F/Si(100)-(2×1) with F-Si-Si-F dimers, etch step (*O)2(*SiF)SiF + HF(g) → (*O)2SiF2 + *SiHF (HF breaking the Si-Si dimer bond; O inserted in two of its back bonds), periodic slab with a lateral area of 1.18 nm² / r²SCAN+rVV10 (remark: this method missed its lab check on barriers) / activation energy from the adsorbed state 1.59 eV / transition-state energy minus the sum of the isolated reactant energies 1.24 eV / E_a (reverse) 3.34 eV / overall forward barrier (maximum energy rise between any two states in reaction order) 1.59 eV
α-cristobalite SiO2(101) with 4.9 Q3 silanols per nm², etch step (*CH2)2(*O)SiF + H(g) → (*CH2)(*O)SiF• + *CH3 (H• breaking the Si-C back bond, from the C side; CH2 in place of two of the site's O neighbours), lateral cell area of 1.63 nm² / ωB97M-V//r²SCAN+rVV10 (remark: r2SCAN+rVV10 missed its lab check on barriers; semilocal DFT tends to lower or remove radicals' barriers) / activation energy from the adsorbed state 1.40 eV / relative energy of the transition state, with the separated reactants as zero 1.44 eV / largest cumulative energy rise between any state and a later one on the reaction pathway 1.44 eV